DFT results

PBEsol at r2SCAN's lattice predicts that Be on Hf's site in monoclinic HfO2 (P21/c) (charge -2, C1 symmetry, local vibrational mode: the 2nd highest of 2) (remark: its lab check passed, but had no case like this; may lie within the host's longitudinal optical band) has a ν_harm of 857 cm⁻¹.
r2SCAN+rVV10 gives the etch step (*O)2Si(OH)2 + HF(g) + H2O(g) → (*O)2SiF(OH) + H2O(g) + H2O(g) (HF replacing OH, with H2O as the proton's relay) on α-quartz SiO2(0001) with 9.7 OH per nm², all in geminal Si(OH)2 pairs (surface area of 1.44 nm² per cell) (remark: not checked against measurements) a pre-reaction coadsorption energy of both molecules, negative when bound of -1.08 eV, a net reaction energy including product desorption, relative to the separated reactants of -0.12 eV, a reaction energy to the adsorbed products, referenced to the separated reactants, excluding desorption of -1.31 eV and a co-desorption energy of the two gaseous products of 1.20 eV.
r²SCAN predicts that the 10 O atoms (those within 4 Å of the defect) at interstitial H (charge -1; as H on metal; nearest metals Ga at 1.5 Å, Zn at 2.3 Å, Ga at 2.5 Å, Ga at 2.9 Å and Zn at 3.0 Å) in amorphous InGaZnO4 (remark: not checked against measurements; a learned potential made the glass; the structure isn't a minimum in HSE06; usually not the lowest form at this charge; without the cell's charged background, about 0.2 eV higher per unit of positive charge) has a mean O 1s binding energy shift in the initial-state approximation, relative to the same atoms without the defect of 0.06 eV.
r2SCAN on r2SCAN+rVV10 geometries gives a surface Mo atom (bonded to H and 10 Mo, and to S of the adsorbate; 0.1 Å above the adsorbate-free surface's top heavy atom) beside the adsorbed product of the step EtSH → SEt* + H* (EtSH dissociates at a bond to H) on clean Mo(110) surface (adsorbed at a surface density of 0.89 × 10¹⁴ per cm²) (remark: the product may have lower forms) an atoms-in-molecules (AIM) charge on Mo in the ground state of 0.34 e and a final-state Bader charge of Mo, including the core-hole charge of -0.12 e.
optB88-vdW//rev-vdW-DF2 gives the surface reaction SiHCl3_ads → SiCl3_ads + H_ads on CoSi2(110), Co/Si termination (remark: the same calculation in rev-vdW-DF2 missed its lab check; it probably has a faster way to split; no saddle was found on the path; the top lies below the separated reactants or products) a maximum energy along the proposed reaction path, relative to the adsorbed reactant of -0.05 eV and a peak energy of the proposed reaction pathway with respect to the gaseous reactant of -0.58 eV.
harmonic transition-state theory on rev-vdW-DF2 predicts that CH* → C* + H* on N/Ti-terminated TiN(100) (remark: this method missed its lab check on barriers) has a log10(k_f/s⁻¹) at 200 °C of -0.7, a log10(k_f/s⁻¹) at 300 °C of 1.9, a log10(k_f/s⁻¹) at 400 °C of 3.7 and a log10 k_b (s⁻¹ per site, unit coverages) at 300 °C of 9.5.
r2SCAN with HSE06 band edges gives a fluorine interstitial in 3C-silicon carbide (F-43m) (best-case growth conditions for incorporation, μ_F = -4.09 eV with the elemental standard state as zero) (remark: a lower state may be missing; not checked against measurements) a charge-state +1 formation energy (E_F at the VB maximum) of 4.91 eV, a charge-state -1 formation energy (E_F at the VB maximum) of 7.21 eV and a formation energy for E_F in the middle of the band gap of 6.02 eV.
rev-vdW-DF2 predicts that the TS for inward diffusion of N at Ru(10-10) (θ_N = 1.4 atoms/nm², between the lowest energy minima in the depth ranges 0–2.15 Å and 2.15–4.3 Å) has a N vib. freq. (fixed host, lower of 2 modes ⊥ to path) of 704 cm⁻¹ and a higher frequency of the two N modes orthogonal to the reaction coordinate in a rigid host of 814 cm⁻¹.
r2SCAN+rVV10 gives an unsupported monoclinic θ-Al2O3(100) film (C2/m, 6 cation layers) (indexed on a 11.8 × 2.9 × 5.6 Å cell, 2×1 cell, with 2 × (O replaced by 2 F) on each face per 33 Å² cell) (remark: not checked against measurements) an average bond distance in metal layer 1 counting inward from the surface (mean of top and bottom) of 1.784 Å, an average bond distance in metal layer 2 counting inward from the surface (mean of top and bottom) of 1.850 Å and an average bond distance in metal layer 3 counting inward from the surface (mean of top and bottom) of 1.850 Å.
r²SCAN predicts that a hydrogen interstitial adjacent to an arsenic-for-germanium substitution in argutite (germanium dioxide) (most stable configuration of each charge state) (remark: not checked against measurements) has a lowest principal value of the force dipole tensor at defect charge q = 0 (positive when it dilates the crystal) of 16.0 eV, a median of the three elastic dipole tensor eigenvalues for the defect with charge 0 (positive when the crystal tends to expand) of 20.4 eV and an elastic dipole tensor, max. principal value (q = 0, > 0 for expansion) of 25.2 eV.
r2SCAN+rVV10 gives the band of the Si-H stretch of SiH bonded to two Ge and Si (one mode per cell) at the reacting site after the step SiH2Cl2(g) → SiHCl2* + H* (at the two atoms of one dimer (bare Si and bare Si)) on clean Si0.25Ge0.75(001)-2×1 (in-plane cell area of 2.5 nm²) (remark: not checked against measurements; this method's intensities are noisy on Si and Ge, and weak ones by twofold or more; the product may have lower forms) an infrared intensity per cell for polarization perpendicular to the surface of 12 km/mol.
r²SCAN predicts that a cobalt-for-aluminum substitution in Al3Ru2 (I4/mmm) (aluminum site at Wyckoff position 4e) has a ΔV_rel, 245-site supercell of -2.0 Å³, a nearest defect atom–Ru distance of 2.54 Å, a distance of the Co defect atom from the centre of its site of 0.07 Å, a Q_Bader(Co), defect atom of -0.32 e and a local magnetic moment of the Co defect atom, positive when parallel to the cell's total moment of 1.94 μB.
GGA-PBEsol predicts that carbon (Fd-3m) (shear plane (111), shear direction [11-2], constant isotropic confining pressure 4 GPa, all other stresses relaxed, stress and strain zeroed after pressurization) has a true stress in shear at 21% strain of 79.9 GPa, a true stress in shear at 24.5% strain of 86.1 GPa, a true stress in shear at 28% strain of 90.6 GPa, a true stress in shear at 31.5% strain of 93.5 GPa and a true stress in shear at 35% strain of 90.3 GPa.
LDA on rescaled PBEsol geometries predicts that the step along [011] on the Al-ended (100) surface of nickel monoaluminide (Pm-3m) (unreconstructed, one layer high, from the vicinal (2 -1 1) surface with terraces 4.0 Å wide, second lowest-energy edge termination in PBEsol at midway chemical potentials, whose least coordinated atom is Ni with 8 neighbours, with 1 fewer Al atom per period than the crystal and its terraces would have) (remark: such dipoles came out smaller than the few measured ones) has a dipole moment per step-edge period μ_step (positive for a work function decrease) of -0.243 D.
HSE06 (relaxed in HSE06) predicts that hydrogen interstitial defect in a-In-Ga-O, In/Ga = 3/1 (number of atoms: 180, sample index: 2) (remark: a learned potential made the glass; the activation energy is too high, to judge by measurements) has an E_m (long-range, from the deepest site), q = +1 of 1.24 eV.
r2SCAN+rVV10 gives a 3-atom Mo cluster on bare C54-TiSi2(001) (minimum-energy surface-parallel geometry) (remark: the thin slab distorts; the surface is metastable, as it has a lower form) a d_min(Mo-Mo) in the cluster of 2.50 Å, a d_min to surface Si of 2.49 Å, a total Bader charge of the cluster of -0.24 e, a Hirshfeld net spin population N↑ − N↓ of the cluster of 0.1 μB and an adhesion energy of the cluster to the support, without cluster relaxation energy (positive = attractive) of 10.09 eV.